Computed values

crystal & symmetry & system & method & remark & result \\
\hline
MnAl$_2$Se$_2$S$_2$ & C2, No. 5 & - & r²SCAN & - & square root of the a-axis mean-square displacement of Se at 298 K 0.107 angstrom; b-axis RMS displacement of Se at 298 K 0.108 angstrom; Se c-axis RMS displacement at 298 K 0.101 angstrom; square root of the a-axis mean-square displacement of S at 298 K 0.097 angstrom; b-axis RMS displacement of S at 298 K 0.106 angstrom; S c-axis RMS displacement at 298 K 0.106 angstrom \\
amorphous Ni$_{57}$Zn$_{43}$ & - & - & r²SCAN & a learned potential made the glass & tensile modulus 101.461 GPa \\
silver cadmium indium sulfide (AgCdInS$_3$) & Cm, No. 8 & - & GW (G0W0 from r2SCAN) & - & calculated band gap 1.50 eV \\
Zr3Au2Al4 & C2/m & - & r²SCAN & - & electric field gradient V$_{zz}$ at Au 12.6 ×10²¹ V/m²; η$_Q$(Au) 0.06; absolute value of eQV_zz/h at the gold nucleus 166 MHz; frequency of the uppermost Au NQR line 83.1 MHz \\
quartz (SiO$_2$) & P3$_2$21, No. 154 & complex of N incorporated on the O sublattice and an O vacancy defect & HSE06 & N_O–v_O(+1) is lower with its parts further apart & net spin magnetic moment m$_s$ at defect charge +1 0 μ_B \\
Fe-Rh-Pd compound FeRh$_6$Pd & P4/mmm, No. 123 & - & r2SCAN + spin-orbit coupling & - & orbital magnetic moment of iron with spins along c 0.055 μ_B; m$_{orb}$(Fe) for M ∥ a 0.059 μ_B \\
Ta$_2$PdSe$_2$S$_4$ & C2/m, No. 12 & hole-type charge carriers & HSE06 + spin-orbit coupling & - & S (600 K, doping 1e+20 cm⁻³) -1 μV K⁻¹; S (600 K, doping 1e+21 cm⁻³) 12 μV K⁻¹ \\
yttrium chromium chloride (YCrCl$_6$) & C2, No. 5 & - & r2SCAN + spin-orbit coupling & - & Cr orbital moment for magnetization along [0.27 0 1] -0.016 μ_B \\
magnesium chromium oxide (MgCrO$_4$) & Cmcm, No. 63 & O vacancy defect, 8f site at (0, 0.25, 0.04), in equilibrium with the host's decomposition products & r2SCAN with HSE06 band edges & further charges may be stable & E$_{form}$ at the VBM (q = 0) 2.56 eV \\
CuGePS & R3m, No. 160 & Sb incorporated on the Ge sublattice & HSE06 & - & (+1/0) defect level above the top of the valence band 0.39 eV; (+1/0) defect level below the bottom of the conduction band 0.25 eV; (0/-1) defect level above the top of the valence band 0.63 eV; (0/-1) defect level below the bottom of the conduction band 0.01 eV \\
Co-Rh-Pt compound CoRh$_2$Pt$_8$ & C2/m, No. 12 & - & r2SCAN + spin-orbit coupling & - & Co orbital moment for magnetization along [0.26 0 1] 0.054 μ_B; Rh orbital moment for magnetization along [0.26 0 1] 0.024 μ_B; orbital magnetic moment of cobalt with spins along the b axis 0.051 μ_B; orbital magnetic moment of rhodium with spins along the b axis 0.030 μ_B \\
hexagonal antiperovskite Ba3SbN & P63/mmc & S on N's site, in the growth that favours it most & r2SCAN+rVV10 with HSE06 band edges & further charges may be stable & E$_{form}$ at the VBM (q = +1) -0.29 eV; E$_{form}$ at the VBM (q = 0) 1.14 eV \\